Computed values

At the scalar-relativistic r2SCAN level, an isolated neutral Au–Au atom pair (lowest state identified, spin-unrestricted SCF) shows a net number of unpaired spins (0.5 Å apart) of 0.00, a net number of unpaired spins (0.6 Å apart) of 0.00, a net number of unpaired spins (0.7 Å apart) of 0.00, a net number of unpaired spins (0.8 Å apart) of 0.00, a net number of unpaired spins (0.9 Å apart) of 0.00 and a net number of unpaired spins (1 Å apart) of 0.00.
At the ωB97X-D3(BJ) level, the reactant complex of the gas-phase protolysis BCl3 + CH3OH → BCl2OCH3 + HCl (singlet) shows a H-Cl distance (bond that the reaction forms) of 2.60 Å and a H-Cl Mayer bond order (bond that the reaction forms) of 0.02.
According to r2SCAN, wurtzite GaN with Sr on 12.5% of the cation sites and Ge on 12.5% of the cation sites (stress-free, one quasi-random Ga36Sr6Ge6N48 cell) (remark: not checked against measurements) has a longitudinal sound speed along c at open circuit of 7.15 km/s.
At the rev-vdW-DF2//r2SCAN+rVV10 level, the reaction [C2H3O2]* + Hf(NMe2)4 → NMe2* + [C2H3O2]Hf(NMe2)3* (Hf(NMe2)4 = tetrakis(dimethylamido)hafnium) at a full inhibitor layer of acetic acid (bound by AcOH + OH* → C2H3O2* + H2O; 4.1 per nm²), less one molecule per cell, on OH-terminated a-MoO3 (4.1 OH/nm²) as a model for molybdenum native oxide (A = 1.46 nm² per cell) (remark: not checked against measurements; a structure isn't fully relaxed; from a constrained structure, not a true saddle; one patch of a glass that a learned potential made; the reference layer relaxed to a lower form) shows a transition-state energy (relative to the separated reactants) of -1.12 eV.
At the detailed balance with unit sticking on r2SCAN+rVV10//rev-vdW-DF2 level, NO adsorbed on Si-terminated ZrSi2(021) (axes c < a < b) (remark: the same calculation in rev-vdW-DF2 missed its lab check on binding energies; the surface itself rearranges) shows a log10 of the desorption rate constant in s⁻¹ (200 °C) of -13.2, a log10 of the desorption rate constant in s⁻¹ (300 °C) of -8.0 and a log10 of the desorption rate constant in s⁻¹ (400 °C) of -4.3.
At the r2SCAN+rVV10 level, an AlN(10-10) slab with 9.7 HCl per nm² adsorbed on its originally bare surface (surface area of 0.93 nm² per cell) (remark: a rebuilt layer, which a real surface needn't reach) shows a mean Bader charge before the modification (surface Al bonded to 2 Cl of the added atoms) of 2.43 e, a mean Bader charge after the modification (surface Al bonded to 2 Cl of the added atoms) of 2.50 e, a mean length of the intact back bonds to N before the modification (surface Al bonded to 2 Cl of the added atoms) of 1.810 Å and a mean length of the intact back bonds to N after the modification (surface Al bonded to 2 Cl of the added atoms) of 1.932 Å.
According to r2SCAN, an O atom (bonded to 1 In, 1 Ga and 1 Zn; 2.75 Å from the defect) at interstitial H (charge -1; as a hydroxyl; nearest metals Zn at 2.2 Å, In at 2.6 Å, Ga at 2.6 Å, In at 2.7 Å and In at 2.8 Å) in melt-quenched amorphous InGaZnO4 (quench rate 3 K/ps) (remark: not checked against measurements; a learned potential made the glass; metals trap two of the electrons, and in HSE06 such forms are almost never as stable as charge +1; includes a lasting rearrangement of the glass; without the cell's charged background, about 0.2 eV higher per unit of positive charge; with the core hole its sign may differ) has an initial-state O 1s binding-energy shift (relative to its element's mean in the defect-free film) of -0.40 eV and an initial-state O 1s binding-energy shift (relative to the same atom without the defect) of -0.10 eV.
According to CCSD(T)//ωB97X-D3(BJ), gaseous FeOCl (name: chlorooxoiron) (remark: not checked against measurements; a ground state's spin is unsure) has a vertical ionization energy of 11.07 eV, a vertical electron affinity of 2.37 eV and an adiabatic electron affinity of 2.43 eV.
At the r2SCAN level, an In atom (bonded to 5 O; 3.78 Å from the defect) at an O vacancy (charge +2; the missing O was bonded to 1 In, 1 Ga and 2 Zn; nearest metals Zn at 2.4 Å, In at 2.5 Å, Zn at 2.7 Å, Zn at 2.9 Å and Ga at 3.0 Å) in amorphous phase of In-Ga-Zn-O with 1:1:2 cation stoichiometry (remark: not checked against measurements; a learned potential made the glass; includes a lasting rearrangement of the glass; without the cell's charged background, about 0.2 eV higher per unit of positive charge; with the core hole its sign may differ) shows an initial-state In 1s binding-energy shift (relative to its element's mean in the defect-free film) of 0.57 eV and an initial-state In 1s binding-energy shift (relative to the same atom without the defect) of 0.41 eV.
At the harmonic transition-state theory on optB88-vdW//rev-vdW-DF2 level, Mo(NH)F5* dissociation to Mo(NH)F4* and F* on the Mo/N termination of β-Mo2N(001) (remark: the same calculation in rev-vdW-DF2 missed its lab check on barriers) shows a log10 of the forward rate constant in s⁻¹ (200 °C) of 8.3, a log10 of the forward rate constant in s⁻¹ (300 °C) of 8.9, a log10 of the forward rate constant in s⁻¹ (400 °C) of 9.3 and a log10 of the backward rate constant in s⁻¹ (300 °C, per site at unit coverages) of -9.1.
At the r2SCAN-D4/SMD//B3LYP-D4 level, the formation of H2O and GeHCl(GeH3)2 from HCl and GeH(OH)(GeH3)2 in aqueous solution (1 M undissociated species in pure water, implicit solvent only) (remark: checked against only a few measurements) shows a Gibbs energy of reaction at 25 °C of -54.7 kJ/mol.
At the PBE0-D3(BJ) level, the gas-phase reaction ZnHCl → Zn + HCl (remark: not checked against measurements) shows an activation enthalpy at 298 K (one step) of 272.4 kJ/mol and an activation entropy at 298 K and 1 bar (one step) of 20 J/(mol K).
According to PBEsol, B at the coincidence interface of Rh(111) with Si-terminated 3C-SiC(111) (one solute atom per 0.75 nm², matched at 4:3 surface cells, rotated by 30°, SiC strained by 0.7% and 0.7%) (remark: the same calculation in r2SCAN missed its lab check; an idealized interface, with no sites tried inside the SiC; a lower, rearranged form isn't counted; the conductor would break within itself first) has a Rice-Wang change in the work of separation per solute atom (negative if embrittling) (solute on the Rh fracture surface) of -0.04 eV.
At the HSE06-D3(BJ)//r2SCAN+rVV10 level, the etch step (*O)SiF3 + CH3F(g) → *OCH3 + SiF4(g) (CH3F breaking the last Si-O back bond; once the site has reacted with 1 HF) on SiO2 (amorphous, F coverage 4.1 nm⁻²) (Si site with initial Si-F bond lengths of 1.56, 1.57 and 1.57 Å and Si-O of 1.61 Å, cleavage of the 1.61 Å bond, 1.45 nm² surface cell) (remark: one edge is a state of the slab's back; one patch of a glass that a learned potential made; one site of one small amorphous model; the surface is metastable, as it has a lower form) shows a calculated gap of the thin slab with its surface states (before the step) of 7.63 eV, a highest occupied level of the slab (before the step, relative to vacuum) of -9.85 eV, a lowest unoccupied level of the slab (before the step, relative to vacuum) of -2.22 eV, a calculated gap of the thin slab with its surface states (at the transition state) of 4.80 eV, a calculated gap of the thin slab with its surface states (after the step, with any gaseous product gone) of 6.97 eV and a highest occupied level of the slab (after the step, with any gaseous product gone, relative to vacuum) of -9.02 eV.
At the r2SCAN + Landauer transport level, the hcp Ru Σ7 (21-30)[0001] symmetric tilt GB with O at the boundary (interstitial segregant, 1.64 atoms/nm² of boundary) (remark: this method missed its lab check on pure metals' clean boundaries) shows a specific resistance added to the clean boundary's of 0.128 fΩ m², a specific resistance of 0.704 fΩ m², a mean electron reflection probability of 50.8 % and a Landauer conductance per area of 0.7218 ×10¹⁵ S/m².
At the r2SCAN level, an O atom (bonded to 1 In and 3 Zn at 1.97 to 2.11 Å) in amorphous phase of In-Ga-Zn-O with 5:1:6 cation stoichiometry (defect-free, melt-quenched sample 1) (remark: such values missed their lab check; a learned potential made the glass) shows a quadrupole coupling C_Q of ¹⁷O of 2.16 MHz and a field-gradient asymmetry η of 0.48.
According to optB88-vdW//rev-vdW-DF2, the reaction Mo(CH2CHCH2)Cp(CO)2* → Mo(CH2CHCH2)Cp(CO)* + CO* on Mo(110) precovered with 2.9 CH2CHCH2 per nm² (in-plane cell area 1.75 nm²) (remark: the same calculation in rev-vdW-DF2 missed its lab check on clean surfaces' barriers; the layer rearranges into a higher form than its reference, and a lower one may exist; the search may have missed a lower arrangement of the layer; only an estimate, as no saddle converged) has an energy of the transition state relative to the gas-phase reactant of -1.95 eV and an energy of the transition state less that on the clean surface, both relative to the gas of 2.56 eV.
According to LAK, Ba1 Ni2 Si2 (Cmcm) (structure optimized with r2SCAN, axes chosen so that c > a > b) has a ballistic conductance per area (across the (111) plane) of 0.302 ×10¹⁵ S/m².
At the r2SCAN+rVV10 level, a free-standing ZrO2 slab (parent phase: polar orthorhombic Pca21, orientation: (101), cation layers: 8) (in-plane lattice biaxially strained by -1.5%, c is the polar axis, negative face decorated with H⁺ and positive face with OH⁻, each at 1 per 36 Å²) (remark: not checked against measurements; sensitive to the arrangement of H; the k-mesh can miss a band edge) shows an electron affinity (from the bulk band edge, polarization's positive face) of 1.87 eV and an electron affinity (from the bulk band edge, polarization's negative face) of 1.91 eV.
At the PBE0-D3(BJ)//ωB97X-D3(BJ) level, the polar dissociation of an isolated GaOF molecule to GaF⁺ and O⁻ by electron impact (remark: not checked against measurements) shows a thermochemical threshold energy at 0 K of 11.82 eV.
According to HSE06 on r2SCAN geometries, an O atom (bonded to 2 In and 1 Ga; 3.07 Å from the defect) at an O vacancy holding one H (charge +1; as H on metal; the missing O was bonded to 2 In, 1 Ga and 1 Zn; nearest metals Ga at 1.9 Å, Zn at 2.5 Å, In at 2.7 Å, In at 3.1 Å and In at 3.6 Å) in amorphous phase of In-Ga-Zn-O with 3:2:1 cation stoichiometry (remark: such values missed their lab check; a learned potential made the glass) has a quadrupole coupling C_Q of ¹⁷O of 5.54 MHz.
At the r2SCAN on r2SCAN+rVV10 geometries level, a free-standing (101) film of 5 cation layers cut from tetragonal (P42/nmc) HfO2 (indexed on a 3.6 × 3.6 × 5.2 Å cell, with 2 H2O taken up on each face per 45 Å² cell) (remark: the same calculation in r2SCAN+rVV10 missed its lab check; it may have no barrier to the lower form; only metastable) shows a surface energy (mean of both faces, relative to the crystal and free H2O at 0 K) of 0.3 J/m² and an energy change from the bare film (per H2O taken up, negative if favorable) of -1.484 eV.
According to PBEsol, Al-doped rutile TiO2 with 2 Al replacing Ti and 1 O vacancy per 8 formula units ((100) film, biaxial strain ε = -2%, minimum-energy configuration among those sampled, P1, ideal rutile coordinate system) (remark: not checked against measurements) has a lattice constant a of 4.657 Å, a lattice constant b of 4.458 Å, a lattice constant c of 2.889 Å, a volume per formula unit of 29.97 Å³ and a largest deviation of a cell angle from 90° of 1.8 degrees.
At the a collision-limit estimate on CCSD(T)//PBE0-D3(BJ) level, the gas-phase reaction [CaBr2]2 → 2 CaBr2 (remark: not checked against measurements) shows a log10 of an upper bound on the high-pressure rate constant in s⁻¹ (200 °C) of -5.5, a log10 of an upper bound on the high-pressure rate constant in s⁻¹ (300 °C) of -1.5 and a log10 of an upper bound on the high-pressure rate constant in s⁻¹ (400 °C) of 1.3.